First-principles data

TiP2O6F2 (P-3m1) by DD-RSH-CAM → calculated bandgap 6.31 eV
monoclinic FeNi2 (P2/m), +5.4% shear strain between [010] and [001] by GGA-PBEsol → mean distance to the closest neighbouring atom 2.411 Å, shortest Ni–neighbor distance in the first coordination shell 2.402 Å, distance from Ni to its farthest first-shell neighbor 2.542 Å
monoclinic NiAgI4 (C2), +3% shear strain between [010] and [100] by GGA-PBEsol → mean distance to the closest neighbouring atom 2.510 Å, shortest Ni–neighbor distance in the first coordination shell 2.459 Å, distance from Ni to its farthest first-shell neighbor 2.474 Å
tetragonal PdRhAs (P4/nmm), +1.6% uniaxial strain along [100] by TASK → density of states within about 0.2 eV of the Fermi energy 0.140 states/eV per atom